First-principles data

PBEsol predicts that PdGe (space group P213) (remark: doubtful: the average over energy may be far from the value at the Fermi level itself, and can even change the other way) has a D(E) averaged from about 0.2 eV below to about 0.2 eV above E_F of 0.301 states/eV per atom.

PBEsol predicts that TaNbCo3Ag (space group R3m, No. 160) has a D(E) averaged from about 0.2 eV below to about 0.2 eV above E_F of 1.206 states/eV per atom.

BEEF-vdW gives LaNiCuZn (space group R3m) a D(E) averaged from about 0.2 eV below to about 0.2 eV above E_F of 0.702 states/eV per atom and a mean Fermi speed of 4.148 10⁵ m/s.

r2SCAN predicts that CdSiN2 (space group I-4m2, No. 119) has a D(E) averaged from about 0.2 eV below to about 0.2 eV above E_F of 0.086 states/eV per atom.

PBEsol predicts that Zr4RhIn (space group P4/mmm) has a D(E) averaged from about 0.2 eV below to about 0.2 eV above E_F of 0.776 states/eV per atom, a shear modulus (VRH average) of 42.48 GPa, a Hill-averaged Young's modulus of 114.1 GPa, an elastic constant C11 of 178.5 GPa, an elastic constant C12 of 91.64 GPa and an elastic constant C13 of 106.8 GPa.

optB88-vdW predicts that Ti3TaCN3 (space group P4/mmm, No. 123) has a D(E) averaged from about 0.2 eV below to about 0.2 eV above E_F of 0.401 states/eV per atom.

PBEsol+SOC predicts that Ta5Pd2 (space group I4/mmm, No. 139) (+2.4% biaxial strain parallel to (001)) has a D(E) averaged from about 0.2 eV below to about 0.2 eV above E_F of 0.924 states/eV per atom.

r2SCAN gives HfNi6Sn (space group P-6m2) a D(E) averaged from about 0.2 eV below to about 0.2 eV above E_F of 0.446 states/eV per atom.

r²SCAN+rVV10 predicts that TiSeTe (space group C2/m, No. 12) (using the HfSeTe cell parameters) has a D(E) averaged from about 0.2 eV below to about 0.2 eV above E_F of 0.301 states/eV per atom.

HSE12s predicts that WZrS2Se2 (space group P3m1, No. 156) ((0001)-plane biaxial strain: +1.6%, cell clamped out of plane) has a D(E) averaged from about 0.2 eV below to about 0.2 eV above E_F of 0.225 states/eV per atom.

r2SCAN predicts that Mg4AgCu (space group I422, No. 97) has a D(E) averaged from about 0.2 eV below to about 0.2 eV above E_F of 0.319 states/eV per atom, a Drude ħω_p (rms average over x, y and z) of 7.131 eV, an intraband plasma energy for polarisation parallel to the basal plane of 7.426 eV, a c-axis unscreened plasma energy of 6.501 eV, a ρ × λ (directional average) of 10.77 10⁻¹⁶ Ω m² and an ab-plane ρ × λ of 10.08 10⁻¹⁶ Ω m².

PBEsol predicts that Pt2NiZn (space group Cmmm, No. 65) has a D(E) averaged from about 0.2 eV below to about 0.2 eV above E_F of 0.965 states/eV per atom, a mean Fermi speed of 3.451 10⁵ m/s, a shear modulus (VRH average) of 87.43 GPa, a Hill-averaged Young's modulus of 233.0 GPa, a Drude ħω_p (rms average over x, y and z) of 5.898 eV and a ρ × λ (directional average) of 6.479 10⁻¹⁶ Ω m².